First-principles data

When a Mo-for-W substitution in WPt3 (P6_3/mmc, #194) (1 out of 6) is calculated with r²SCAN+SOC (remark: doubtful: it includes the strain energy of another functional's geometry), the ΔE_sub is -0.20 eV. We ran MS-B86bl on a Co-for-Cu substitution in MgHfCu4 (F-43m, #216) (1 out of 16) (remark: doubtful: it includes the strain energy of another functional's geometry) and found that its ΔE_sub is 0.18 eV. We ran DFT-r2SCAN on a Nb-for-vanadium substitution in Ti3VC2P2 (P3m1, #156) (1 out of 4) and found that its ΔE_sub is -0.15 eV. When Ga substituting for Mn in MnCrF5 (C2/c) (1 in 4) is calculated with DFT-r2SCAN (remark: doubtful), the ΔE_sub is 2.11 eV. We ran vdW-DF-C09 on a Nb-for-Ti substitution (site 4 of 4) in Ti8CN4 (P-4m2, #115) (1 out of 16) (remark: doubtful: it includes the strain energy of another functional's geometry) and found that its ΔE_sub is 0.73 eV. We ran r²SCAN+SOC on a Ba-for-Fr substitution in FrNa2Cu3P2 (R-3m, #166) (1 out of 4) (remark: doubtful: it includes the strain energy of another functional's geometry) and found that its ΔE_sub is -0.48 eV. We ran DFT (LDA) on a Fe-for-Li substitution (site 1 of 2) in hexagonal lithium peroxide (P6_3/mmc, #194) (1 out of 36) (remark: doubtful: it includes the strain energy of another functional's geometry) and found that its ΔE_sub is 3.25 eV. When an Ag-for-Au substitution (site 3 of 3) in Ca2Au4Zn3Ga (C222, #21) (1 out of 12) is calculated with DFT-PBEsol, the ΔE_sub is 0.86 eV. When a Pt-for-Ni substitution (5-fold site) in Sr2CuNi3Sb4 (C222, #21) (1 out of 9) is calculated with optB86b-vdW (remark: doubtful: it includes the strain energy of another functional's geometry), the ΔE_sub is -0.47 eV. When Cu substituting for Ta in Ta3Sn (Pm-3n) (1 in 24) is calculated with r²SCAN+SOC (remark: doubtful: it includes the strain energy of another functional's geometry), the ΔE_sub is 0.84 eV. When a B-for-Pt substitution in cooperite (platinum(II) sulfide) (1 out of 16) is calculated with mBEEF (remark: doubtful: it includes the strain energy of another functional's geometry), the ΔE_sub is 3.21 eV. When a Se-for-Cl substitution in N5S5Cl (C2/c, #15) (1 out of 4) is calculated with PET-OMat-S (machine-learned potential) (remark: doubtful: it includes the strain energy of another functional's geometry), the ΔE_sub is 2.11 eV. We ran DFT-PBEsol on a Mn-for-Ni substitution in CoPd2Ni (Cmmm, #65) (1 out of 8) and found that its ΔE_sub is -0.44 eV. When Pt substituting for Ag (site 4 of 5) in Ag5Al7 (Pm) (1 in 10) is calculated with vdW-DF3-opt2 (remark: doubtful: it includes the strain energy of another functional's geometry), the ΔE_sub is -1.87 eV. When a Sb-for-S substitution (3-fold site) in Ba2LaCu5S6 (C2/m, #12) (1 out of 12) is calculated with r²SCAN+D3(BJ), the ΔE_sub is 2.48 eV. We ran MACE-MPA-0 (machine-learned potential) on In substituting for Ga (site 1 of 3) in Sr2Pd3AuGa4 (P-4m2) (1 in 16) and found that its ΔE_sub is 0.27 eV.